First-principles data

GaAs with an AlAs content of 30%, doped with 10^19.8 Be atoms/cm³ and 10^19.45 Te atoms/cm³, after growth at 900 °C with anion share 0.64 was studied in VASP (PBEsol with hybrid band edges), where its log10 of the p-type carrier density in 1/cm³ equals 19.38, its log10 of the solubility limit in cm⁻³ equals 20.31 and its supersaturation (μ − μ_sat) equals -0.182 eV.